Calculated properties

Q: What does r²SCAN give for Co3Pt4Sb (P4/mmm)?
A: The formation energy is -0.13 eV atom⁻¹.